aqueous conversion of [Ce(NO3)(H2O)8]³⁺ (capped square antiprismatic, singlet, ligand bound by 1 O) to [Ce(NO3)(H2O)7]³⁺ (capped square antiprismatic, singlet, ligand bound by 2 O), balanced by liquid water; ligand, in any protonation state: nitrate by ωB97M-V/SMD//B3LYP-D4 with 12 explicit outer waters and a learned potential's vibrations (remark: not checked against measurements; unsure by about 10 kJ/mol) -> change in standard Gibbs free energy at 25 °C 2.0 kJ/mol
aqueous conversion of [Ti(C2O4)2(OH)(H2O)]⁻ (distorted octahedral, singlet, ligand bound by 4 carboxyl O) to [Ti(C2O4)2(OH)(H2O)2]⁻ (pentagonal bipyramidal, singlet, ligand bound by 4 carboxyl O), balanced by liquid water; ligand, in any protonation state: oxalate by LC-ωPBE-D3(BJ)/SMD//B3LYP-D4 with no outer waters (remark: not checked against measurements) -> change in standard Gibbs free energy at 25 °C 28.0 kJ/mol
the aqueous conversion of [CaBr(H2O)6]⁺ (capped octahedral, singlet) to [CaBr(H2O)5]⁺ (octahedral, singlet), balanced by liquid water by r²SCAN-D4/SMD//B3LYP-D4 with no outer waters (remark: not checked against measurements) -> change in standard Gibbs free energy at 25 °C 1.3 kJ/mol
the aqueous conversion of [Sc(HSO4)(H2O)6]²⁺ (capped octahedral, singlet, ligand bound by 1 sulfuryl O, protonated at sulfuryl O) to [Sc(HSO4)(H2O)5]²⁺ (pentagonal bipyramidal, singlet, ligand bound by 2 sulfuryl O, protonated at sulfuryl O), balanced by liquid water; ligand, in any protonation state: sulfate by r²SCAN-D4/SMD//B3LYP-D4 with no outer waters (remark: not checked against measurements) -> change in standard Gibbs free energy at 25 °C 5.8 kJ/mol